Task: estimate the DFT-PBEsol result for orthorhombic Pd₃La₃Ge [#44].
Answer: lowest optical phonon frequency at Γ (imaginary shown as negative) 44.83 cm-1

Q: What does PET-OMAD-S (machine-learned potential) give for tetragonal InZn₂La₂ [#127]?
A: The lowest optical phonon frequency at Γ (imaginary shown as negative) is 50.25 cm-1.

Q: What does PET-OMAD-S (machine-learned potential) give for orthorhombic Mo₅WTa₆ [#71]?
A: The lowest optical phonon frequency at Γ (imaginary shown as negative) is 107.4 cm-1.

Q: What does DFT-PBEsol give for NbCo3 [R-3m]?
A: The lowest optical phonon frequency at Γ (imaginary shown as negative) is 133.4 cm-1.

Task: estimate the PET-OMat-S (machine-learned potential) result for BaCu2Al [P63/mmc].
Answer: lowest optical phonon frequency at Γ (imaginary shown as negative) 35.13 cm-1

Task: estimate the MACE-MPA-0 (machine-learned potential) result for tetragonal Ru₃HfSc₂ [#123].
Answer: lowest optical phonon frequency at Γ (imaginary shown as negative) 77.13 cm-1

Q: What does MACE-MPA-0 (machine-learned potential) give for monoclinic Bi₂Sr₂O₂Te₃ [#12]?
A: The lowest optical phonon frequency at Γ (imaginary shown as negative) is 40.74 cm-1.

Q: What does DFT-PBEsol give for hexagonal AlRuZr [#189]?
A: The lowest optical phonon frequency at Γ (imaginary shown as negative) is 120.5 cm-1.

Q: What does MACE-MPA-0 (machine-learned potential) give for tetragonal Cu₂AuSiS₄ [#121]?
A: The lowest optical phonon frequency at Γ (imaginary shown as negative) is 38.79 cm-1.

Q: What does DFT-PBEsol give for rhombohedral NiPd₂Ge₄ [#166]?
A: The lowest optical phonon frequency at Γ (imaginary shown as negative) is 59.65 cm-1.

Q: What does MACE-MPA-0 (machine-learned potential) give for monoclinic Al₂Zn₃Ag₃ [#12]?
A: The lowest optical phonon frequency at Γ (imaginary shown as negative) is 15.52 cm-1.

Task: estimate the PET-MAD-S 1.6 (machine-learned potential) result for In2Al3As5 [Cm].
Answer: lowest optical phonon frequency at Γ (imaginary shown as negative) 54.25 cm-1

Task: estimate the DFT-PBEsol result for trigonal Ga₃NiCo₂ [#164].
Answer: lowest optical phonon frequency at Γ (imaginary shown as negative) 67.30 cm-1

Task: estimate the SevenNet-l3i5 (machine-learned potential) result for rhombohedral NiCo₃ [#166].
Answer: lowest optical phonon frequency at Γ (imaginary shown as negative) 95.71 cm-1

Task: estimate the DFT-PBEsol result for double perovskite CuIrSr₂O₆ (remark: not the ground state).
Answer: lowest optical phonon frequency at Γ (imaginary shown as negative) 111.6 cm-1

Task: estimate the PET-OMAD-S (machine-learned potential) result for orthorhombic PdPt₂Ta [#59].
Answer: lowest optical phonon frequency at Γ (imaginary shown as negative) 90.24 cm-1

Q: What does MACE-MPA-0 (machine-learned potential) give for Au4In3Sb3 [P3m1]?
A: The lowest optical phonon frequency at Γ (imaginary shown as negative) is 17.30 cm-1.

Q: What does DFT-PBEsol give for trigonal ZrHfN [#156]?
A: The lowest optical phonon frequency at Γ (imaginary shown as negative) is 133.0 cm-1.

Q: What does DFT-PBEsol give for tetragonal Cu₇Ag₃ [#123]?
A: The lowest optical phonon frequency at Γ (imaginary shown as negative) is 57.95 cm-1.

Task: estimate the rVV10 result for HRhS2 [Pmn21].
Answer: lowest optical phonon frequency at Γ (imaginary shown as negative) 96.24 cm-1

Q: What does PET-MAD-S 1.6 (machine-learned potential) give for antifluorite dipotassium polonide?
A: The lowest optical phonon frequency at Γ (imaginary shown as negative) is 93.01 cm-1.

Task: estimate the DFT-PBEsol result for orthorhombic Ga₄CoIrSc₂ [#38].
Answer: lowest optical phonon frequency at Γ (imaginary shown as negative) 84.25 cm-1

Task: estimate the PET-OMat-S (machine-learned potential) result for monoclinic Ag₂Sr₂Ge [#15].
Answer: lowest optical phonon frequency at Γ (imaginary shown as negative) 57.91 cm-1

Q: What does PET-OMat-S+D3(BJ) (machine-learned potential) give for Rb2KRhCl6 [P-3m1]?
A: The lowest optical phonon frequency at Γ (imaginary shown as negative) is 36.28 cm-1.